{"formula": "RuAl", "sg": "No. 221", "case": "under a constant hydrostatic pressure of 4 GPa, in tension along [111], other stresses relaxed, stress and strain counted from the hydrostatic state", "xc": "RPBE", "remark": "past the first instability in r2SCAN", "true tensile stress (at 30% tensile strain) [GPa]": 22.4}
{"formula": "low-density non-crystalline InGaZnO4 (mass density 4.75 g/cm³)", "case": "O atom (bonded to 3 Ga; 2.97 Å from the defect) at an O vacancy holding two H (charge +2; as one H on metal and a hydroxyl; the missing O was bonded to 1 Ga and 2 Zn; nearest metals Ga at 1.8 Å, Zn at 2.5 Å, Zn at 2.8 Å, In at 3.1 Å and Ga at 3.7 Å)", "xc": "r2SCAN meta-GGA", "remark": "not checked against measurements; a learned potential made the glass; without the cell's charged background, about 0.2 eV higher per unit of positive charge; with the core hole its sign may differ", "initial-state O 1s binding-energy shift (relative to its element's mean in the defect-free film) [eV]": 0.64, "initial-state O 1s binding-energy shift (relative to the same atom without the defect) [eV]": 0.31}
{"formula": "CF3CO⁻ + F dissociation channel of electron attachment to an isolated CF3COF molecule", "case": "parent molecule: trifluoroacetyl fluoride", "xc": "PBE0-D3(BJ)//ωB97X-D3(BJ)", "remark": "not checked against measurements", "thermochemical threshold energy at 0 K [eV]": 3.66}
{"formula": "OH-terminated amorphous SiO2 (4.1 OH nm⁻²)", "case": "reaction O-H* + HfCp(OMe)3 → O-Hf(C5H5)(OMe)2* + MeOH (HfCp(OMe)3 = (cyclopentadienyl)trimethoxohafnium) at a full inhibitor layer of acetic acid (bound by AcOH + OH* → C2H3O2* + H2O; 3.4 per nm²), less one molecule per cell,, 1.45 nm² cell, gas at 10 Pa", "xc": "transition-state theory on r2SCAN+rVV10", "remark": "not checked against measurements; one patch of a glass that a learned potential made; the slab has a lower form; with estimated vibrations", "log10 of the rate constant of desorption of the gaseous product in s⁻¹ (250 °C)": 12.3, "log10 of the reaction probability per collision (250 °C)": -3.2}